Computed values

When a C atom (in CF2; bonded to 2 F, and to 2 Si of the surface) of reacted CF2 (inserted into a surface Si-Si bond) on chlorine-passivated Si(100)-2×1 surface with a single Cl on every dimer atom (θ = 0.85 nm⁻²) is calculated with HSE06 ΔSCF on r²SCAN+rVV10 geometries (remark: not checked against measurements; other products may be lower), the core-level C 1s binding-energy shift (relative to C bonded to 2 F in gaseous CF2) is -5.48 eV.

We ran transition-state theory on rev-vdW-DF2//r²SCAN+rVV10 on Mo(CO)6 adsorbed on a full inhibitor layer of hexafluoroacetylacetone (enol) (bound by Hhfac + NH2* → C5HO2F6* + NH3; 1.7 per nm²) on amorphous Si3N4, surface groups: 4.3 NH2/nm² + 4.3 NH/nm² (1.16 nm² slab cell, gas phase at 10 Pa) (remark: not checked against measurements; one patch of a glass that a learned potential made; the slab has a lower form; with estimated vibrations) and found that its log10 of the equilibrium fractional coverage by the intact molecule, ignoring reactions (250 °C) is -9.9.

When SiH4 precursor or reactant on an unpassivated β-Mo2N(001) surface (molecular adsorbate, areal density 0.69 nm⁻²) is calculated with RPBE (remark: the same calculation in r2SCAN+rVV10 missed its lab check; the surface is metastable, as it has a lower form; at best metastable, as a reacted form is lower in r2SCAN+rVV10), the adsorption energy (negative if bound) is -0.24 eV.

When a N interstitial (N_i) in ZnGaInO4 (#10) (cation-ordered structure, lowest-energy configuration along the migration path) is calculated with r2SCAN (remark: a rival form or path lies close; not checked against measurements), the relaxation volume (charge +3, Fermi level at the valence band top) is 24.9 Å³ and the relaxation volume (charge +3, Fermi level at the conduction band bottom) is 34.3 Å³.

We ran CCSD(T)//ωB97X-D3(BJ) on the gas-phase addition reaction of WOF4 with HCl giving W(OH)ClF4 (remark: not checked against measurements) and found that its reaction enthalpy at 298 K is 21.0 kJ/mol.

We ran r²SCAN ΔSCF on r²SCAN+rVV10 geometries on a Ru atom (bonded to 6 C, and to 3 Ru of the surface) of intact adsorbed (2,4-dimethylpentadienyl)(ethylcyclopentadienyl)ruthenium on uncovered (0001) face of ruthenium (θ = 0.99 nm⁻²) (remark: its lab check passed, but had no case like this; partly dissociated, with a bond stretched by over 18%; less sure for a transition metal in a compound) and found that its core-level Ru 3d5/2 binding energy (from the Fermi level, calibrated to one measured line) is 279.77 eV, its core-level Ru 3d5/2 binding-energy shift (relative to the substrate's own line) is -0.22 eV, its initial-state part of the Ru 3d5/2 shift (relative to the substrate's own line) is -0.51 eV and its final-state (screening) part of the Ru 3d5/2 shift (relative to the substrate's own line) is 0.29 eV.

When an In atom (bonded to 5 O; 3.07 Å from the defect) at interstitial H (charge -1; as H on metal; nearest metals In at 1.7 Å, In at 2.0 Å, In at 3.0 Å, In at 3.1 Å and In at 3.1 Å) in a-In2O3 is calculated with HSE06 on r²SCAN geometries (remark: such values missed their lab check, which had only other elements; a learned potential made the glass; usually not the lowest form at this charge; includes a lasting rearrangement of the glass; the sign means little, as η is near 1), the quadrupole coupling C_Q of ¹¹⁵In is -236 MHz.

When a shorted capacitor of polar (Pca21) ZrO2 (111) between Ir(111) electrodes (6 cation planes thick, fcc Ir strained to fit the film, abrupt single-domain model, polarization counted from cubic fluorite, planes counted from the interface that the polarization points away from) is calculated with r²SCAN+rVV10 (remark: not checked against measurements), the mean cation Bader charge in cation plane 1 is 2.61 e, the mean cation Bader charge in cation plane 2 is 2.68 e, the mean cation Bader charge in cation plane 3 is 2.68 e, the mean cation Bader charge in cation plane 4 is 2.68 e, the mean cation Bader charge in cation plane 5 is 2.68 e and the mean cation Bader charge in cation plane 6 is 2.55 e.

We ran ωB97M-V//ωB97X-D3(BJ) on gaseous Ir(O2CH)⁺ (cation of: (formato)iridium) and found that its ground-state spin multiplicity is 2.

When monolayer H-MoSTe (Te–Mo–S, Te side down) stacked on monolayer WSe2 in the AbA CbC configuration (bottom-up stacking notation, uppercase anions, strained into a commensurate 1×1 cell) is calculated with optB86b-vdW (remark: not checked against measurements), the electrostatic potential step (vacuum above minus below) is -1352.9 mV, the interlayer shear mode of rigid layers is 8.2 cm-1 and the interlayer breathing mode of rigid layers is 24.5 cm-1.

We ran RPBE//rev-vdW-DF2 on CHC(a) → CH(a) + C(a) on the cobalt (0001) surface and found that its activation barrier from the adsorbed reactant is 1.48 eV.

When gaseous TaCl3(NMe2) (name: trichloro(dimethylamido)tantalum) is calculated with ωB97M-V without VV10//ωB97X-D3(BJ), the dipole moment is 3.77 D.